Calculated properties

r²SCAN predicts that Ba2LaSbO6 in Fm-3m has a mean atomic volume of 16 Å³/atom.

GGA-PBEsol predicts that MgSc3Mn2 in P4/mmm (lattice fixed to that of MgSc3Ru2) has an average nearest-neighbour interatomic distance of 2.816 Å and a mean bond length between the Mn site and its 8 nearest neighbours of 2.739 Å.

GGA-PBEsol gives CsAuZnTeSe in C2/m an orientationally averaged electronic relative permittivity ε_r,∞ of 6.598 and an isotropically averaged refractive index n(λ → ∞) of 2.569.

GGA-PBEsol predicts that Ta3VWCr in Imm2 has a bulk elastic modulus of 228 GPa.

SevenNet-0+D3(BJ) (machine-learned potential) gives Al3NP2 in Imm2 (under an applied pressure of 5 GPa) (remark: doubtful: it relaxed to a cell whose proportions differ from the given one's by over 8%) a mean atomic volume of 16 Å³/atom.

bond-order (force field) gives ZnTe (-1.2% strain applied along the [001] axis) a strain-induced change in total energy of 0.506 meV atom⁻¹ and a uniaxial stress σ (positive in tension) of -0.486 GPa.

HSE gives BeCu2Cl4 in I-42m a calculated energy band gap of 4.1 eV.

r²SCAN predicts that Sb2AlNAs2 in P3m1 has a ρ_calc of 4.974 g cm⁻³, an average nearest-neighbour interatomic distance of 2.408 Å, an a of 3.865 Å, a lattice parameter c of 11.21 Å and an average distance from the Sb site to the atoms in its nearest-neighbour shell of 2.346 Å.

r²SCAN predicts that Mg2ZnSTe2 in Imm2 has an electron band mass of 0.22 m0.

rev-vdW-DF2 gives W2NiAl3 in R-3m a mean atomic volume of 14 Å³/atom.

HSE predicts that tetragonal ZrOS has a calculated energy band gap of 1.7 eV.

HSE predicts that TlPF6 in R-3 has a Debye temperature from elastic wave velocities of 138.1 K.

WC predicts that half-Heusler TiIrAs in F-43m has a ΔH_f of -0.8 eV atom⁻¹.

r²SCAN gives BeZn5S4Te2 in P3m1 a ρ_calc of 4.635 g cm⁻³, an average nearest-neighbour interatomic distance of 2.360 Å, an a of 3.931 Å, a lattice parameter c of 19.26 Å and a mean bond length between the Be site and its 4 nearest neighbours of 2.422 Å.

HSE gives Sc3FeRh2 in P4/mmm a DOS within ~0.2 eV of E_F of 0.252 states/eV per atom, a degree of spin polarisation around E_F of 30.93 % and a maximum atom-resolved spin moment of 2.557 μB.

MS-PBEl gives NiAl2 in Fm-3m a DOS within ~0.4 eV of E_F of 0.443 states/eV per atom.

r²SCAN gives BaZrCu in P4/nmm (on the lattice of BaZrPt) (remark: doubtful) an intraband plasma energy for polarisation parallel to the c axis of 2.032 eV.

HSE06+D3(BJ) gives SnTeHBr in R3m a ΔH_f of 0.0 eV atom⁻¹.

HSE gives Sr2NiAuN in P4/mmm a DOS within ~0.2 eV of E_F of 0.351 states/eV per atom.

PET-MAD-S 1.6 (machine-learned potential) gives Cd2MgSTe2 in Imm2 a ΔH_f of -0.9 eV atom⁻¹.

GGA-PBEsol gives MgAlInSe4 in Imma a mean atomic volume of 24 Å³/atom.

HSE gives NiSiO3 in R-3 (-2.25% strain applied along the [0001] axis) a calculated energy band gap of 5.1 eV.

HSE gives Sr3ZnN2O in P4/mmm (lattice fixed to that of Ba3ZnN2O) a calculated energy band gap of 1.3 eV.

GGA-PBEsol gives FeCu4S4 in I-42m (+2% strain applied along the [001] axis) a DOS within ~0.2 eV of E_F of 0.347 states/eV per atom, a degree of spin polarisation around E_F of 87.23 %, a maximum atom-resolved spin moment of 2.909 μB, a strain-induced change in total energy of 1.411 meV atom⁻¹ and a uniaxial stress σ (positive in tension) of 1.395 GPa.

HSE predicts that ZrRu2Ge in Fm-3m has a calculated energy band gap of 0.7 eV.

HSE gives LuTi2InC in P4/mmm a calculated energy band gap of 0.0 eV.

r²SCAN gives Fe4Ir in I4/m (+2% strain applied along the [110] axis) a lattice parameter c of 2.886 Å, a ρ_calc of 11.01 g cm⁻³, an average nearest-neighbour interatomic distance of 2.511 Å, a smallest first-neighbour distance of iron of 2.500 Å, a largest Fe–ligand distance in the first coordination shell of 3.040 Å and an average lateral strain of -0.673 %.

GGA-PBEsol gives Co2RuSi2 in I4/mmm (+2% equibiaxial strain in (001)) a DOS within ~0.2 eV of E_F of 1.139 states/eV per atom, a degree of spin polarisation around E_F of -30.29 %, a maximum atom-resolved spin moment of 0.541 μB, a strain-induced change in total energy of 3.741 meV atom⁻¹ and a mean in-plane normal stress in the tension-positive convention of 3.292 GPa.

HSE gives Rh4Bi4SeS3 in R3 a mean atomic volume of 20 Å³/atom.

PET-OMat-S (machine-learned potential) gives La2Rh3Ge in R-3m (-1.5% biaxial strain in the (0001) plane) a strain-induced change in total energy of 4.246 meV atom⁻¹ and a mean in-plane normal stress in the tension-positive convention of -2.481 GPa.

r²SCAN predicts that BaCaB2O5 in C2 has a mean atomic volume of 14 Å³/atom.

rev-vdW-DF2 gives SrCaPd2Si2 in P4mm a calculated energy band gap of 0.0 eV.